| formula | symmetry | method | result |
|---|---|---|---|
| BeAs2O6 | C2 | HSE06 | calculated band gap E_g 5.25 eV |
| AgAlCdS4Zn (110) | I-4 | r2SCAN+rVV10 | γ_surf 0.93 J/m2 |